DFT results

Task: estimate the PBE0-D3(BJ)//ωB97X-D3(BJ) result for gaseous PtCl2(cod) (name: dichloro(1,5-cyclooctadiene)platinum) (remark: not checked against measurements).
Answer: vertical IP 8.72 eV, IE_ad 8.65 eV, vertical electron affinity 0.39 eV, adiabatic electron affinity E_ea 1.15 eV and VDE of the anion 1.90 eV

Q: What does optB88-vdW//rev-vdW-DF2 give for the dissociation of adsorbed Ni(C₂H₄)Cl into adsorbed NiCl and C₂H₄ on the Al-terminated NiAl(100) surface (remark: the same calculation in rev-vdW-DF2 missed its lab check)?
A: The activation barrier relative to the adsorbed reactant is 0.57 eV.

Q: What does finite-field PBEsol give for those unreacted Ge-H bonds that were held in place (2 per cell) around the step Si-H* + Hf(NEtMe)4 → Si-Hf(NEtMe)3* + HNEtMe on Si0.5Ge0.5(100)-(2×1), with one H on each dimer atom (1.2 nm² cell) (remark: not checked against measurements; one random arrangement of the alloy; the product may have lower forms; each bond is taken as a local mode)?
A: The summed IR stretch intensity (after the step, E ⊥ surface) is 32 km/mol.

Task: estimate the r2SCAN with semicore states result for an O atom (bonded to 1 In and 2 Ga at 1.81 to 2.25 Å) in amorphous ternary oxide containing indium and gallium in a mole ratio of 1 to 5 (quenched structure 8, no defects) (remark: such values missed their lab check; a learned potential made the glass).
Answer: ¹⁷O quadrupolar coupling constant C_Q 5.35 MHz

Task: estimate the ωB97M-V//ωB97X-D3(BJ) result for Co(acac)2 + SiCl₄ → Co(acac)Cl + SiCl₃OC(CH₃)(CHC(CH₃)(O)) (gas phase) (acac: acetylacetonate) (remark: not checked against measurements).
Answer: quartet-path TS enthalpy at 298 K, elementary step 1 of 2, from separated reactants 24.2 kJ mol⁻¹

Q: What does DFT-HSE06 give for an Al atom occupying a Si lattice site next to a S atom occupying an O lattice site in low quartz (SiO₂) (charge +2, spin 1/2, about C1 symmetry, nucleus: O with 1 Si at 1.61 Å and 1 Al at 1.68 Å, 2.82 Å from the atom with the most spin)?
A: The local p-channel spin population (PAW-sphere projection) is 0.024 electrons.

Q: What does LDA on r2SCAN+rVV10 geometries give for a freestanding (101)-oriented ZrO₂ thin film 8 cation layers thick, cut from the ferroelectric orthorhombic Pca2_1 phase (Ps ∥ c, in-plane lattice constants relaxed, areas as cut from the crystal, 1 OH⁻ on the face the polarization points toward and 1 H⁺ on the opposite face per 37 Å² cell) (remark: not checked against measurements; rough, as the bare film leaves this phase)?
A: The energy of reaction of the pristine film with H₂O, per charge pair formed on its faces (negative if exothermic) is -2.575 eV.

Q: What does r2SCAN+rVV10 give for the reaction Ge-O + HBr → Ge-Br + H-O of one molecule with one Ge-O bond in amorphous GeO₂ network (transition state for one 1.74 Å Ge–O bond chosen for a low TS energy, attacked Ge bonded to 4 O, leaving O bonded to 2 Ge with a bond angle of 131°) (remark: a learned potential made the glass; the attacked bond doesn't fully break; a higher saddle may lie on the way)?
A: The separation between the Ge under attack and the departing O is 1.80 Å, the distance between the attacked Ge and the Br of the molecule is 3.25 Å, the d(Br_molecule–H_transferred) is 1.69 Å and the internuclear distance r from the migrating H to the leaving-group O is 1.22 Å.

Q: What does DFT-PBEsol give for the band of the bend of CH bonded to two C and Mo (mixed with the C-C stretch of CH bonded to two C and Mo; bend of CH bonded to two C and two Mo; the highest in wavenumber of 3 such; one mode per cell) at the reacting site after the step C5H5* → C5H4* + H* (earlier: Cp is adsorbed alone) on Mo(110) with no preadsorbed species (computational cell 1.1 nm² in area) (remark: such values missed their lab check in r2SCAN+rVV10; the product may have lower forms)?
A: The harmonic normal-mode frequency is 1343 cm^-1.

Q: What does r2SCAN ΔSCF on r2SCAN+rVV10 geometries give for a W atom (in F5W; bonded to 5 F, and to O of the surface) of the adsorbed product of the step O-H* + WF6 → O-WF5* + HF on hydroxyl-covered β-Ga₂O₃(010) slab with 5.8 terminal and 5.8 bridging OH per nm² of surface (adsorbate coverage of 0.73 per nm²) (remark: not checked against measurements; the product may have lower forms; less sure for a transition metal in a compound)?
A: The W 4f7/2 BE shift, initial-state part (reference: W bonded to 6 F in gas-phase WF₆) is -1.66 eV.

Task: estimate the HSE06 ΔSCF result for an O atom (bonded to 3 Al at 1.78 to 1.84 Å; 4.6 Å from the defect's centre; 3.6 Å into the amorphous Al2O3 from the other interface) at an O vacancy (charge +2; 5.4 Å into the amorphous Al2O3 from the interface) in a stack of a-Al₂O₃/β-Ga₂O₃(-201) (remark: atoms' shifts narrowly missed their lab check; one small model of the interface; the glass has partly ordered; includes a wider rearrangement of the stack; atoms move off their sites; includes this model's interface dipole).
Answer: O 1s core-level binding-energy shift vs. the mean line in undefected β-Ga₂O₃ 1.28 eV

Task: estimate the DD-PBE0 on HSE06 geometries result for Fe on B's site in BN (space group F-43m) (charge -1, spin 2, about D2d symmetry, nucleus: Fe with 4 N at 1.84 Å, part of the defect and with the most spin).
Answer: local spin population from Voronoi analysis 3.323 electrons